First-principles data

We ran r²SCAN on an O atom (bonded to 3 In and 1 Ga; 2.59 Å from the defect) at an O vacancy with one H 3.9 Å away (charge -1; as H on metal; the missing O was bonded to 1 In, 2 Ga and 1 Zn; the metals nearest to the vacant site are Ga at 1.8 Å, In at 2.0 Å, In at 2.2 Å, Zn at 2.5 Å and In at 3.2 Å) in non-crystalline In–Ga–Zn oxide with [In]:[Ga]:[Zn] = 1:2:1 (remark: such values missed their lab check; a learned potential made the glass; the structure isn't a minimum in HSE06; metals trap two of the electrons, and in HSE06 such forms are almost never as stable as charge +1) and found that its ¹⁷O C_Q is 1.64 MHz and its quadrupolar asymmetry is 0.73.
We ran r²SCAN on a Zn atom (bonded to 3 O; 2.13 Å from the defect) at an O vacancy holding two H (charge +2; as one H on metal and a hydroxyl; the missing O was bonded to 4 Zn; nearest metals Zn at 1.8 Å, Zn at 1.9 Å, Zn at 2.1 Å, Zn at 2.4 Å and Zn at 3.4 Å) in amorphous Ga-Zn mixed oxide with a molar Ga-to-Zn ratio of 1:2 (remark: such values missed their lab check; a learned potential made the glass) and found that its C_Q (e²qQ/h) of ⁶⁷Zn is 46.2 MHz and its quadrupolar asymmetry is 0.56.
When Zn interstitial near the amorphous Al2O3/amorphous InGa3Zn2O8 interface (5.8 Å into the amorphous InGa3Zn2O8 from interface 1, bonded to 3 O at charge +2, Fermi level at the VBM of amorphous InGa3Zn2O8, against hcp Zn) is calculated with HISS (remark: one site in one model; a hybrid's energy for a metal is a doubtful reference; not checked against measurements), the formation energy (q = +2) is -6.35 eV.
We ran rev-vdW-DF2 on the reaction Al(C2H5)2* + ZrCpCl3* → Al(C2H5)2Cl* + ZrCpCl2* on Al-terminated D023-ZrAl3(110) (remark: a reactant or product has no intact minimum; further bonds break past the saddle) and found that its r(Zr···Cl) of the scissile bond in the transition structure is 3.71 Å, its transition-state Al–Cl distance for the bond being formed is 3.00 Å, its magnitude of the imaginary vibrational wavenumber at the saddle point, slab kept rigid is 53 1/cm and its net Bader charge of the adsorbate at the transition state is -1.66 e.
When the N_{O}-Li_{i} complex in quartz (SiO2) (P3_221) (charge +1, spin 1/2, about C1 symmetry, nucleus: Si with 3 O at 1.60 to 1.61 Å and 1 N at 1.73 Å, 1.73 Å from the atom with the most spin) is calculated with HSE06, the Voronoi spin population of the atom is 0.003 electrons, the s-orbital spin population in the atom's PAW sphere is -0.004 electrons, the p contribution to the site's PAW-sphere spin magnetisation is -0.007 electrons and the d-orbital spin population in the atom's PAW sphere is 0.004 electrons.
We ran RPBE//rev-vdW-DF2 on H2O on Mo(110) precovered with 1.7 ethylbenzene molecules per nm² (1.75 nm² cell, PhEt: ethylbenzene) (remark: the same calculation in rev-vdW-DF2 missed its lab check on clean surfaces; the search may have missed a lower arrangement of the layer) and found that its E_ads (negative if bound) is -0.11 eV.
When N on O's site next to Y on Ge's site in alpha-quartz GeO2 (P3121) (charge 0, spin 1, about C1 symmetry, nucleus: O with 2 Ge at 1.75 Å, 3.17 Å from the atom with the most spin) is calculated with DD-PBE0 on HSE06 geometries, the ¹⁷O isotropic hyperfine coupling constant is -3.05 MHz, the anisotropic part b of the ¹⁷O hyperfine interaction (A∥ = a_iso + 2b) is -0.85 MHz, the ¹⁷O quadrupolar coupling constant C_Q is -7.51 MHz and the Voronoi spin population of the atom is 0.009 electrons.
When the gas-phase abstraction Rh(EtCp)(chd) + H → Rh(cyclo[CH2CHCHCHCHCH])(EtCp) + H2 (chd: 1,3-cyclohexadiene) is calculated with transition-state theory with Eckart tunneling on ωB97M-V//ωB97X-D3(BJ) (remark: not checked against measurements), the log₁₀ reaction probability per collision (100 °C, high-pressure limit) is -4.0, the log₁₀ reaction probability per collision (200 °C, high-pressure limit) is -3.7, the log₁₀ reaction probability per collision (300 °C, high-pressure limit) is -3.5 and the log₁₀ reaction probability per collision (400 °C, high-pressure limit) is -3.3.
We ran RPBE on S_{Nb} in bcc Nb (remark: the same calculation in PBEsol missed its lab check) and found that its lowest principal value of the force dipole tensor (positive when it dilates the crystal) is -5.4 eV, its second-largest principal component of the elastic dipole tensor (positive if the defect expands the lattice) is -5.4 eV and its largest eigenvalue of the defect force-dipole tensor (positive when the defect expands the lattice) is -0.6 eV.
When the splitting of surface-bound Si3H8 into surface-bound SiH3SiHSiH3 and H on the Co/Si-terminated (100) face of CoSi already carrying 8.5 adsorbed chlorine atoms per square nanometer (lateral cell area: 1.17 nm²) is calculated with harmonic transition-state theory on r²SCAN+rVV10//rev-vdW-DF2 (remark: the same calculation in rev-vdW-DF2 missed its lab check on clean surfaces' barriers; the surface itself rearranges; it may split as it lands; the layer rearranges into a higher form than its reference, and a lower one may exist; the barrier may be too low, as DFT didn't follow the whole path; the slab's lower magnetic state isn't used), the log₁₀ of the forward rate constant k_f (s⁻¹) at 200 °C is -2.7, the log₁₀ of the forward rate constant k_f (s⁻¹) at 300 °C is -0.5 and the log₁₀ of the forward rate constant k_f (s⁻¹) at 400 °C is 1.2.
When the gas-phase formation of WO(PH2)Cl3 and HCl from WOCl4 and PH3 by protonolysis is calculated with ωB97X-D3(BJ), the internuclear separation of the reacting W–Cl bond in the first reactant is 2.28 Å, the MBO of the reacting W–Cl bond in reactant 1 is 1.10, the Hirshfeld charge q_W in reactant 1 is 0.69 e, the reacting H-P bond distance in reactant 2 is 1.42 Å and the Mayer bond order of the reacting H-P bond in the second reactant is 0.98.
We ran DD-PBE0 on HSE06 geometries on the Si_{Al}-Y_{Al} complex in sapphire (Al2O3) (charge 0, spin 1/2, about C3 symmetry, nucleus: Y with 6 O at 2.14 to 2.17 Å, part of the defect, 2.78 Å from the atom with the most spin) (remark: this charge is never the stable one; the isotropic part lacks core polarization) and found that its isotropic HFCC of ⁸⁹Y is -2.73 MHz and its A_dip(⁸⁹Y) (A∥ = A_iso + 2A_dip) is -1.36 MHz.
We ran rev-vdW-DF2 on H adsorbed on Ru(10-11) (adsorbate density 15.1 H nm⁻² (10/cell), lowest-energy position of the weakest-bound atom, remaining adsorbates on the surface) and found that its maximum host-atom displacement induced by all H atoms in the cell is 0.06 Å and its energy cost of the host-lattice distortion caused by all H atoms in the cell together is 0.17 eV.
When a free-standing (001) slab, 1.14 nm thick, of TaP (I4_1md) (thickness: 8 atomic layers, termination: asymmetric (Ta on top), top-side adsorbate: ordered H at 9 atoms/nm², temperature: 300 K, transport axis: in-plane <100> with the higher conductance) is calculated with RPBE on rescaled r²SCAN geometries (remark: not checked against measurements; for the clean film: functionals differ widely on its moments), the fraction of the adsorbate-free film's ballistic conductance along the same lattice direction is 0.943.
We ran BEEF-vdW + harmonic transition-state theory on rescaled rev-vdW-DF2 geometries and vibrations on outward diffusion of H at the ferromagnetic Co(0001) surface (weakest-bound adatom at 10.5 H/nm² coverage (5 per cell), other adatoms staying on the surface, most stable site within 2.15 Å below the surface → most stable surface site, tunneling neglected) (remark: not checked against measurements) and found that its lg(k/s⁻¹) at 200 °C is 10.8, its lg(k/s⁻¹) at 300 °C is 11.2 and its lg(k/s⁻¹) at 400 °C is 11.5.
We ran r²SCAN on an O atom (bonded to 4 In; to 3 In without the defect; 3.95 Å from the defect) at interstitial H (charge -1; as a hydroxyl; nearest metals In at 2.4 Å, In at 2.7 Å, In at 2.7 Å, In at 3.0 Å and Ga at 3.2 Å) in amorphous In-Ga-Zn oxide (In:Ga:Zn = 3:1:1) (remark: such values missed their lab check; a learned potential made the glass; the structure isn't a minimum in HSE06; it may ionize in a larger cell; metals trap two of the electrons, and in HSE06 such forms are almost never as stable as charge +1; the sign means little, as η is near 1) and found that its ¹⁷O C_Q is 3.05 MHz and its quadrupolar asymmetry is 0.95.
When the Si_{Ga}-V_{P} complex in 3C-GaP (charge 0, atom: P with 1 Si at 2.32 Å and 3 Ga at 2.36 to 2.38 Å, 2.3 Å from the defect) is calculated with r²SCAN ΔSCF (remark: such values missed their lab check, which had only other elements; one k-point can split like atoms by about 0.3 eV), the P 2p core-level shift relative to the perfect crystal is 0.07 eV, the initial-state contribution to the P 2p core-level shift relative to the perfect crystal is 0.10 eV and the core-hole screening component of the phosphorus 2p XPS chemical shift vs. the defect-free crystal is -0.03 eV.
When an O atom (bonded to 3 In; 3.96 Å from the defect) at interstitial H (charge -1; as H on metal; nearest metals In at 1.9 Å, In at 2.0 Å, In at 2.9 Å, In at 3.3 Å and In at 3.4 Å) in In2O3 with an amorphous structure is calculated with r²SCAN (remark: such values missed their lab check; a learned potential made the glass; the structure isn't a minimum in HSE06; usually not the lowest form at this charge), the ¹⁷O C_Q is 4.22 MHz and the quadrupolar asymmetry is 0.51.
When a single Co adatom at a close-packed step of V(110) is calculated with PBEsol (remark: the same calculation in r2SCAN+rVV10 missed its lab check on metal adatoms; the adatom is metastable, as it's lower once it enters or rearranges the surface; functionals disagree on its spin), the E_ads at the step foot (vs. free atom, negative = bound) is -6.054 eV.
When interstitial H near the interface of Al2O3 on 4H-SiC(0001) (3.8 Å into the amorphous Al2O3 from interface 2, the C face, (000-1), of 4H-SiC against Al2O3, bonded to 2 O at charge +1, bonded to 1 O at charge -1, Fermi level at the VBM of 4H-SiC, against H2 molecules) is calculated with HISS (remark: one site in one model; involves a charge that breaks a bond of the interface's own; the H stays a proton, with its electrons on the stack's own atoms; not checked against measurements), the formation energy (q = -1) is 0.82 eV.
We ran DD-r²SCAN on the C_{Si}-N_{C} complex in 4H-SiC (lowest-energy configuration for each charge state) (remark: not checked against measurements) and found that its transition level ε(+/0) measured from the VBM is 1.80 eV, its dε(+1/0)/dP, referenced to the VBM is 8 meV/GPa and its pressure coefficient of E_C − ε(+1/0) is -5 meV/GPa.
When Mo_{Hf} in 1T-HfS2 is calculated with r²SCAN+rVV10 (remark: the spin is unsure), the number of unpaired spins in charge state +2 is 0.0, the number of unpaired spins in charge state +1 is 1 and the number of unpaired spins in charge state 0 is 2.
When the O_{As}-V_{Al} complex in zinc-blende AlAs (q = 0, C3v) is calculated with HSE06 at r²SCAN's lattice (remark: the ground state's spin is unsure), the average O–Al bond length (3 bonds of the defect O, 64-site supercell, single k-point) is 1.919 Å.
When the gas-phase ligand exchange Ru(acac)2(CO)2 + SiH2I2 → Ru(acac)I(CO)2 + SiH2IOC(CH3)(CHC(CH3)(O)) (acac: acetylacetonate) is calculated with transition-state theory with Eckart tunneling on r²SCAN-D4//ωB97X-D3(BJ) (ωB97X-V for some structures) (remark: not checked against measurements), the log10 k at 100 °C (high-pressure limit, k in cm³ molecule⁻¹ s⁻¹) is -26.7, the log10 k at 200 °C (high-pressure limit, k in cm³ molecule⁻¹ s⁻¹) is -24.5, the log10 k at 300 °C (high-pressure limit, k in cm³ molecule⁻¹ s⁻¹) is -23.0 and the log10 k at 400 °C (high-pressure limit, k in cm³ molecule⁻¹ s⁻¹) is -22.0.